First-principles data

## alpha-Zr2O(PO4)2, electron carriers
HSE06+SOC results
thermopower S with 1e+18 carriers/cm³ at 300 K: -640 μV/K
thermopower S with 1e+19 carriers/cm³ at 300 K: -441 μV/K
thermopower S with 1e+20 carriers/cm³ at 300 K: -244 μV/K
thermopower S with 1e+21 carriers/cm³ at 300 K: -60 μV/K

## AgNbS3 (Cmcm), electron carriers
HSE06+SOC results
thermopower S with 1e+18 carriers/cm³ at 300 K: -411 μV/K
thermopower S with 1e+19 carriers/cm³ at 300 K: -223 μV/K
thermopower S with 1e+20 carriers/cm³ at 300 K: -75 μV/K
thermopower S with 1e+21 carriers/cm³ at 300 K: -30 μV/K

## Al6C3N2 (R-3m), hole carriers
r2SCAN+SOC results
remark: The undoped crystal's own electrons and holes change the coefficient by 10 μV/K or more up to 10²⁰ per cm³ at 300 K, up to 10²¹ at 600 K and up to 10²¹ at 900 K, and the second set's often at heavier doping and lower temperature too. Those values, of which some even have their sign reversed, hang on the gap, and on giving electrons and holes the same relaxation time. r2SCAN can close a real gap. HSE06 gives these bands a gap of 0.40 eV
thermopower S with 1e+18 carriers/cm³ at 300 K: -91 μV/K
thermopower S with 1e+19 carriers/cm³ at 300 K: -87 μV/K
thermopower S with 1e+20 carriers/cm³ at 300 K: -37 μV/K
thermopower S with 1e+21 carriers/cm³ at 300 K: 59 μV/K

## Tl2AlF5 (Cmcm), electrons
r2SCAN+SOC results
thermopower S with 1e+18 carriers/cm³ at 300 K: -475 μV/K
thermopower S with 1e+19 carriers/cm³ at 300 K: -282 μV/K
thermopower S with 1e+20 carriers/cm³ at 300 K: -124 μV/K
thermopower S with 1e+21 carriers/cm³ at 300 K: -37 μV/K

## KLi2As (Pmmn), electrons
r2SCAN+SOC results
thermopower S with 1e+18 carriers/cm³ at 300 K: -330 μV/K
thermopower S with 1e+19 carriers/cm³ at 300 K: -150 μV/K
thermopower S with 1e+20 carriers/cm³ at 300 K: -44 μV/K

## cubic KCdF3, electron carriers
HSE06+SOC results
thermopower S with 1e+18 carriers/cm³ at 300 K: -396 μV/K
thermopower S with 1e+19 carriers/cm³ at 300 K: -206 μV/K
thermopower S with 1e+20 carriers/cm³ at 300 K: -65 μV/K

## DyAgTe2 (P-421m), holes
r2SCAN+SOC results
remark: The undoped crystal's own electrons and holes change the coefficient by 10 μV/K or more up to 10¹⁸ per cm³ at 900 K, and the second set's often at heavier doping and lower temperature too. Those values hang on the gap, and on giving electrons and holes the same relaxation time. r2SCAN usually makes a gap too narrow. In the DFT code and without spin-orbit coupling, HSE06 gives these bands a gap of 1.42 eV
thermopower S with 1e+18 carriers/cm³ at 300 K: 398 μV/K
thermopower S with 1e+19 carriers/cm³ at 300 K: 225 μV/K
thermopower S with 1e+20 carriers/cm³ at 300 K: 102 μV/K
thermopower S with 1e+21 carriers/cm³ at 300 K: 37 μV/K

## TlAgSe (Pnma), electron carriers
HSE06+SOC results
thermopower S with 1e+18 carriers/cm³ at 300 K: -402 μV/K
thermopower S with 1e+19 carriers/cm³ at 300 K: -218 μV/K
thermopower S with 1e+20 carriers/cm³ at 300 K: -91 μV/K
thermopower S with 1e+21 carriers/cm³ at 300 K: -40 μV/K